DFT results

CuAlGaS3Br (#8) by HSE06 hybrid DFT => calculated band gap 2.5 eV
Cs2TeICl5 (#107) by PET-MAD-S 1.6 (machine-learned potential) => average volume per atom 35 Å3/atom